Calculated properties

rhombohedral Co3PtPd [R3m], spin-restricted / PBEsol / D(E) averaged from about 0.4 eV below to about 0.4 eV above EF: 2.254 states/eV per atom
CuCrO2 [P63/mmc], spins up-up-down-down / HSE06 / theoretical Eg: 3.17 eV; vs measured: CuCrO2 (R-3m): band gap 3.2 eV
orthorhombic Nb2WCo4Ni [Pmmm] / TM / D(E) averaged from about 0.2 eV below to about 0.2 eV above EF: 0.893 states/eV per atom
Ag2MgSiO4 [I-4], at 6 GPa / WC (remark: doubtful) / direction-averaged hole mass mh (harmonic mean): 2.422 mₑ